We ran PW91 on Nb4C3N2 (C2/m, No. 12) (remark: doubtful: it includes the strain energy of another functional's geometry) and found that its Nb4N5–Nb4C5 mixing energy (I4/m endmembers as reference) is -11.31 meV per atom.